First-principles data

Crystal, Space group, System, Theory, Remark, Result
Si3CSn2(0 1 0) slab, #44, thickness t = 11.8 Å, vdW-DF-cx, doubtful, DOS within ~0.2 eV of EF 0.224 states/eV per atom
MgSnS2(1 1 0) slab, #123, thickness t = 11.2 Å, GGA-PBEsol, -, E_vac − E_VBM 3.54 eV
cobalt antimonate (CoSb2O6), #136, "(1 0 0) face, thickness t = 7.0 Å", GGA-PBEsol, -, mean nearest-neighbour distance 1.963 angstrom; distance between the top and bottom atomic planes of the slab 6.664 angstrom; shortest interatomic contact 1.929 angstrom
Zr3TiGaAl3, #6, -, MACE-MPA-0 (machine-learned potential), -, shear modulus (VRH average) 57.34 GPa; VRH Young's modulus 146.2 GPa; largest normal-mode wavenumber at the simulation cell's Brillouin-zone center 289.9 cm⁻¹; mixing energy relative to Ti4GaAl3 and Zr4GaAl3 in the Pmmm structure 23.39 meV/atom